H interstitial in amorphous In-Ga-Zn-O (In:Ga:Zn = 1:1:2), sample #3, 162 atoms by HSE06 + transition-state theory with r²SCAN prefactors (remark: a learned potential made the glass; the activation energy is too high, to judge by measurements) -> activation energy of the defect diffusion coefficient, charge +1, 100–400 °C 0.92 eV, log10 of the diffusion prefactor in cm²/s (charge +1, 100 to 400 °C) -1.8